Simulation summary

hybrid DFT (HSE06) predicts that Bi substituting for As (site 1 of 2) in Ca8As5Se [I-4] (1 in 10) has a mean density of states in a window of roughly ±0.4 eV centred on E_F of 0.344 states/eV per atom. DFT (PBEsol) predicts that a Rb dopant on a Sr site (RbSr) (8-fold site) in beta-strontium orthosilicate (site fraction 1/8) has a total spin magnetic moment of the cell of 1 Bohr magnetons and a largest atomic spin magnetic moment of 0.165 Bohr magnetons.